Computed values

A surface Hf atom (bonded to F and 5 O, and to O of the adsorbate; 3.3 Å below the adsorbate-free surface's top heavy atom) beside reacted acetic acid (split into C2H3O2 (on Hf) and H (on O)) on non-crystalline HfO2 carrying 6.7 fluorine atoms per nm² of surface (coverage 0.84 per nm²) was studied in HSE06 ΔSCF on r2SCAN+rVV10 geometries (remark: its lab check passed, but had no case like this; one small patch, and a learned potential made the glass; the surface is metastable, as it has a lower form; other products may be lower; less sure for a transition metal in a compound), where its Hf 4f7/2 CLS relative to the substrate component equals 0.31 eV.

A Hf atom (in HfI3; bonded to 3 I, and to Cl of the surface) of reacted HfI4 (split into ClHfI3 (with Cl from the slab, with no bond to the surface) and I (on Si)) on Cl-terminated Si(100)-(2×1) (one Cl per dimer atom) (coverage 0.85 per nm²) was studied in PBEsol ΔSCF on r2SCAN+rVV10 geometries (remark: not checked against measurements; other products may be lower; less sure for a transition metal in a compound), where its ΔEB(Hf 4f7/2) relative to Hf bound to 4 I in HfI4(g) equals -0.78 eV.

A Hf atom (in C3H9HfO3; bonded to 3 O, and to 3 O of the surface) of the adsorbed product of the step O-H* + Hf(OMe)4 → O-Hf(OMe)3* + MeOH on hydroxyl-terminated α-Al2O3(0001) at a bridging OH coverage of 15.3 nm⁻² (coverage 0.73 per nm²) was studied in r2SCAN ΔSCF on r2SCAN+rVV10 geometries (remark: not checked against measurements; the product may have lower forms; less sure for a transition metal in a compound), where its core-level Hf 4f7/2 binding-energy shift (relative to Hf bonded to 4 O in gaseous Hf(OMe)4) equals -1.60 eV, its initial-state part of the Hf 4f7/2 shift (relative to Hf bonded to 4 O in gaseous Hf(OMe)4) equals -0.64 eV and its final-state (screening) part of the Hf 4f7/2 shift (relative to Hf bonded to 4 O in gaseous Hf(OMe)4) equals -0.96 eV.

Within r2SCAN ΔSCF on r2SCAN+rVV10 geometries, a Hf atom (in C7H12HfNS; bonded to N, 5 C and S, and to O of the surface) of the adsorbed product of the step O-Hf(C5H5)(NMe2)2* + H2S → O-Hf(C5H5)(NMe2)(SH)* + HNMe2 (earlier: HfCp(NMe2)3 binds at O-H and loses NMe2 as HNMe2) on low-cristobalite SiO2 (101) facet terminated by single silanols at 4.9/nm² (coverage 0.61 per nm²) (remark: not checked against measurements; the product may have lower forms; less sure for a transition metal in a compound) is found to have a ΔBE(Hf 4f7/2) relative to Hf bonded to 3 N and 5 C in HfCp(NMe2)3(g) of 1.23 eV, an initial-state part of the Hf 4f7/2 shift (relative to Hf bonded to 3 N and 5 C in gaseous HfCp(NMe2)3) of 1.67 eV and a final-state (screening) part of the Hf 4f7/2 shift (relative to Hf bonded to 3 N and 5 C in gaseous HfCp(NMe2)3) of -0.44 eV.

A Hf atom (in C12H30HfN3; bonded to 3 N, and to 2 N of the surface) of the adsorbed product of the step N-H* + Hf(NEt2)4 → N-Hf(NEt2)3* + HNEt2 on β-Si3N4 (0001) with surface densities of 6.0 nm⁻² for NH2 and 6.0 nm⁻² for NH (coverage 0.67 per nm²) was studied in HSE06 ΔSCF on r2SCAN+rVV10 geometries (remark: not checked against measurements; the product may have lower forms; less sure for a transition metal in a compound), where its core-level Hf 4f7/2 binding-energy shift (relative to Hf bonded to 4 N in gaseous Hf(NEt2)4) equals -0.73 eV.

Within r2SCAN ΔSCF on r2SCAN+rVV10 geometries, a Hf atom (in C9H24HfN3; bonded to 3 N, and to 2 O of the surface) of the adsorbed product of the step Hf(NEtMe)4 → Hf(NEtMe)3* + NEtMe* on wurtzite (B4) ZnO with a bare (10-10) surface (coverage 0.75 per nm²) (remark: not checked against measurements; the product may have lower forms; less sure for a transition metal in a compound) is found to have a Hf 4f7/2 binding energy shift relative to Hf bonded to 4 N in gas-phase Hf(NEtMe)4 of 1.05 eV, an initial-state part of the Hf 4f7/2 shift (relative to Hf bonded to 4 N in gaseous Hf(NEtMe)4) of 2.00 eV and a final-state (screening) part of the Hf 4f7/2 shift (relative to Hf bonded to 4 N in gaseous Hf(NEtMe)4) of -0.95 eV.

A Hf atom (bonded to 4 I, and to 3 O of the surface) of intact adsorbed HfI4 on (0001) face of SiC (4H polytype) bearing one OH per uppermost Si atom (coverage 1.02 per nm²) was studied in PBEsol ΔSCF on r2SCAN+rVV10 geometries (remark: not checked against measurements; an idealized termination; less sure for a transition metal in a compound), where its ΔEB(Hf 4f7/2) relative to Hf bound to 4 I in HfI4(g) equals -1.63 eV.